First-principles data

- hexagonal hafnium beryllium silicide HfBeSi in #194: r2SCAN meta-GGA bulk modulus K 153 GPa
- triclinic hafnium zirconium oxide HfZrO4 in #2: r²SCAN+rVV10 heat of formation -3.86 eV per atom
- orthorhombic barium zinc sulfide BaZnS2 in #62, (101) surface plane: r2SCAN meta-GGA surface energy σ 0.48 J/m²
- triclinic copper zirconium oxide CuZr2O5 in #2: r²SCAN+U+rVV10 calculated energy gap 1.47 eV
- cubic scandium niobium phosphide Sc3NbP4 in #221, (100) surface plane: r2SCAN meta-GGA surface energy σ 0.74 J/m²
- trigonal iridium silicide Ir3Si2 in #164, ISPIN = 1: r2SCAN meta-GGA volumetric mass density 14.89 g/cm³, atomization energy per atom 6.82 eV per atom, density of states at the Fermi energy 0.196 per eV per atom [experiment: Ir3Si2 (hexagonal, P63/mmc): density = 15.22 g/cm³]
- cubic protactinium phosphide Pa3P4 in #220: r2SCAN meta-GGA rigidity modulus 66 GPa, elastic modulus 169 GPa
- rhombohedral strontium calcium zirconium oxide SrCa3Zr4O12 in #146: r2SCAN meta-GGA net spin moment 0.00 Bohr magnetons per atom